Simulation summary

Ni-Cu-In compound Ni6CuIn5 (P-6m2, No. 187), Zn_In defect (site 2 of 4), site fraction 1/15 by r²SCAN -> DOS within ~0.4 eV of EF 0.537 states/eV per atom
zirconium titanium ruthenium nitride Zr2Ti3RuN6 (C2/m, No. 12) by vdW-DF-C09 -> DOS within ~0.4 eV of EF 0.600 states/eV per atom